Computed values

Within hybrid DFT (HSE06), a $\mathrm{Mn_{In}}$ center in bixbyite In$_{2}$O$_{3}$ (charge +1, spin 3/2, on the In site with 6 O at a mean 2.18 Å, about S6 symmetry, nucleus: In with 6 O at 2.11 to 2.22 Å, 3.82 Å from the atom with the most spin, mean of 6 alike) (remark: the isotropic part lacks core polarization) is found to have an A(¹¹⁵In) principal value (smallest in magnitude) of 11.7 MHz, an A(¹¹⁵In) principal value (second largest in magnitude) of 11.9 MHz and a largest-magnitude principal value of the ¹¹⁵In hyperfine tensor of 13.1 MHz. Within hybrid DFT (HSE06), a nearest-neighbor $\mathrm{Zn_{Ga}}$–$\mathrm{Zn_{Ga}}$ pair in indium gallium zinc oxide InGaZnO$_{4}$ in P2/m, no. 10 (Ga and Zn ordered in rows, charge 0, spin 1, about C2h symmetry, nucleus: In with 6 O at 2.15 to 2.21 Å, 4.62 Å from the atom with the most spin, mean of 4 alike) (remark: the isotropic part lacks core polarization) is found to have an A(¹¹⁵In) principal value (smallest in magnitude) of -6.24 MHz, an A(¹¹⁵In) principal value (second largest in magnitude) of -6.91 MHz and a largest-magnitude principal value of the ¹¹⁵In hyperfine tensor of -6.99 MHz.